Calculated properties

crystal, symmetry, case, method, mean nearest-neighbor separation [Å], z_max − z_min of the slab's atomic positions [Å], shortest interatomic distance [Å]
RhPd5, P4/mmm, "(101) surface, 5.3 Å film", r2SCAN, 2.625, 4.537, 2.441
Pt5Co3, P4/mmm, "(110) facet, 3.8 Å slab", PBEsol, 2.476, 1.892, 2.442
CrW3V4, P4/mmm, "(110) facet, 10.7 Å slab", r2SCAN, 2.546, 8.622, 2.406
GaRb4I5, I4, "(100) facet, 11.2 Å slab", r2SCAN, 3.396, 10.45, 2.944
SnHg2Rb2I4, I4/mmm, "(101) facet, 6.3 Å slab", HSE06, 3.247, 3.844, 3.025
AuRhFe2, I4/mmm, "(100) facet, 7.6 Å slab", PBEsol, 2.576, 5.930, 2.544
ordered InP0.25Sb0.75, R3m, "(11-20) facet, 6.7 Å slab", r2SCAN, 2.723, 5.246, 2.518
IrRu2Si3, P4/mmm, "(110) facet, 8.3 Å slab", r2SCAN, 2.454, 6.380, 2.369